Simulation summary

Task: estimate the HSE06-D3(BJ) on r2SCAN+rVV10 geometries result for one N2 molecule on free-standing graphene with a divacancy whose 4 rim atoms are replaced by O (remark: r2SCAN+rVV10 missed its lab check on the few such cases measured).
Answer: physisorption energy (negative if bound) -0.131 eV

Q: What does ωB97M-V//ωB97X-D3(BJ) give for gaseous Ir(PMe3) (name: (trimethylphosphine)iridium)?
A: The Ir 6s contribution to the orbital from which the electron is removed in vertical ionisation is 50 %, the Ir 5d contribution to the orbital from which the electron is removed in vertical ionisation is 44 % and the rms radius of the hole orbital for vertical ionization is 1.6 Å.

Task: estimate the scalar-relativistic r2SCAN result for the beryllium–manganese neutral-atom pair in isolation (lowest state found, a positive value means Mn is the positive end of the dipole).
Answer: dipole moment at R = 1.4 Å 1.88 D, dipole moment at R = 1.5 Å 1.78 D, dipole moment at R = 1.6 Å 1.67 D, dipole moment at R = 1.8 Å 1.54 D, dipole moment at R = 2 Å 1.63 D and dipole moment at R = 2.2 Å 1.68 D

Q: What does r2SCAN+rVV10 give for pentakis(dimethylamido)tantalum adsorbed on a full inhibitor layer of acetic acid (bound by AcOH → C2H3O2* + ½ H2; 7.6 per nm²) on bare Ru(0001) (1.57 nm² cell) (remark: not checked against measurements)?
A: The molecular adsorption energy (negative if bound) is -0.62 eV.

Q: What does LAK on r2SCAN geometries give for an O atom (bonded to 3 In and 1 Zn; 2.48 Å from the defect) at an O vacancy holding two H (charge 0; as two H on metals; the missing O was bonded to 4 In; nearest metals In at 2.1 Å, In at 2.1 Å, In at 2.3 Å, In at 2.5 Å and In at 3.5 Å) in non-crystalline In-Zn oxide of metal composition In:Zn = 1:1 (remark: such values missed their lab check; a learned potential made the glass; includes a lasting rearrangement of the glass)?
A: The ¹⁷O quadrupole coupling constant (C_Q) is 1.64 MHz.

Task: estimate the r2SCAN with semicore states result for an O atom (bonded to 4 In at 2.15 to 2.42 Å) in amorphous In2O3 (undefected host, quenched structure no. 4) (remark: such values missed their lab check; a learned potential made the glass).
Answer: ¹⁷O quadrupole coupling constant (C_Q) -2.24 MHz

Q: What does r2SCAN+rVV10 give for the etch step (*Si)(*SiH)2SiF + F2(g) → (*SiH)2SiF2 + *SiF (F2 breaking the Si-Si back bond) on (110)-oriented silicon in which every top surface atom carries one H atom (simulation cell of 1.25 nm²) (remark: its k-points omit Γ, so the gap may be too wide)?
A: The calculated thin-slab bandgap (before the etch step, surface states included) is 2.08 eV and the calculated thin-slab band gap including surface states after the reaction step and removal of any gaseous product is 2.08 eV.

Q: What does LDA + Kubo-Greenwood on PBEsol geometries give for randomly placed interstitial H atoms in W (Im-3m) (6.0 per 100 lattice sites, atoms at rest, averaged over directions) (remark: not checked against measurements)?
A: The ρ_res is 4.4 uOhm cm and the residual resistivity per unit defect concentration is 0.73 μΩ cm per % of sites.

Task: estimate the RPBE//rev-vdW-DF2 result for H* on Rh(111) with 2.0 pre-adsorbed CH2CHCH2* per nm² (in-plane cell area 1.01 nm²) (remark: the same calculation in rev-vdW-DF2 missed its lab check on clean surfaces).
Answer: ΔE_f (vs. H2(g)) -0.34 eV and ΔE_ads relative to the clean surface (positive = weaker adsorption) 0.03 eV

Task: estimate the r2SCAN+rVV10 result for one Ir atom on a free-standing trigonal-prismatic (1H) MoS2 monolayer missing two adjacent S atoms from its upper face (adsorption from the upper side, 79 sheet atoms per supercell).
Answer: absolute HOMO level on the vacuum scale, atom side -5.63 eV and absolute LUMO level on the vacuum scale, atom side -5.09 eV

Q: What does scalar-relativistic PBE0 give for an isolated pair of neutral O and Cs atoms (lowest electronic state found, head-on collision, by centre-of-mass energy) (remark: not checked against measurements)?
A: The r_min(E = 1 eV) is 1.572 Å, the r_min(E = 3 eV) is 1.492 Å, the r_min(E = 10 eV) is 1.339 Å, the r_min(E = 30 eV) is 1.158 Å, the r_min(E = 100 eV) is 0.932 Å and the r_min(E = 300 eV) is 0.702 Å.

Task: estimate the scalar-relativistic PBE0 result for an isolated pair of neutral Zn and Tc atoms (lowest electronic state found, head-on collision, by centre-of-mass energy) (remark: not checked against measurements).
Answer: r_min(E = 1000 eV) 0.610 Å and r_min(E = 3000 eV) 0.4354 Å

Q: What does HSE06 on r2SCAN geometries give for an O atom (bonded to 3 Ga; 2.76 Å from the defect) at an O vacancy holding one H (charge +1; as H on metal; the missing O was bonded to 1 In and 2 Ga; nearest metals Ga at 1.7 Å, Ga at 1.9 Å, In at 2.2 Å, Ga at 3.4 Å and In at 3.4 Å) in a-InGaZnO (In:Ga:Zn = 1:4:1) (remark: such values missed their lab check; a learned potential made the glass)?
A: The ¹⁷O quadrupole coupling constant (C_Q) is 5.95 MHz.

Q: What does r2SCAN+rVV10 on rescaled PBEsol geometries give for (100) cleavage of Fe (Im-3m) (cleaved between atomic layers spaced 1.39 Å apart) (remark: not checked against measurements)?
A: The relaxed work of separation W_sep in the 1×1 surface cell (both surfaces combined) is 5.40 J m-2, the rigid W_sep (both faces together, unrelaxed) is 5.42 J m-2 and the σ_max of the rigid traction–separation curve (estimated at the PBEsol peak position) is 34.5 GPa.

Task: estimate the r²SCAN result for an O atom (neighbours Ga at 1.82 Å (which has 5 O), Zn at 1.91 Å (4 O), Zn at 2.07 Å (5 O)) in a-InGaZnO (In:Ga:Zn = 1:3:2) (undefected host, quenched structure no. 4) (remark: not checked against measurements; a learned potential made the glass).
Answer: initial-state contribution to the O 1s binding energy shift from the average over O atoms in the defect-free film -0.65 eV

Q: What does DD-PBE0 on HSE06 geometries give for Cu on Zr's site in monoclinic ZrO2 (P21/c) (charge +2, spin 3/2, about C1 symmetry, nucleus: O with 3 Zr at 2.19 to 2.27 Å, 6.23 Å from the atom with the most spin) (remark: a lower, rearranged state exists; the ground state is unsure)?
A: The a_iso(¹⁷O) is -13.9 MHz, the oxygen-17 anisotropic hyperfine constant b, defined by A∥ = a + 2b is -39.3 MHz, the C_Q(¹⁷O) is -13.7 MHz and the spin-up minus spin-down electron count in the atom's Voronoi cell is 0.785 electrons.